{"compound": "strontium manganese copper arsenide (Sr₃Mn₂Cu₂As₄)", "space_group": "Immm", "method": "r2SCAN", "crystallographic density Dx [g/cm^3]": 5.39, "energy above the convex hull of competing phases [meV per atom]": 106, "E_coh [eV per atom]": 3.66, "N(EF) [per eV per atom]": 0.12}
{"compound": "Y-Mg-Co-Ni compound YMgCo₂Ni₂", "space_group": "Imm2", "method": "r2SCAN", "crystallographic density Dx [g/cm^3]": 6.74, "energy above the convex hull of competing phases [meV per atom]": 28, "E_coh [eV per atom]": 4.29, "N(EF) [per eV per atom]": 0.43}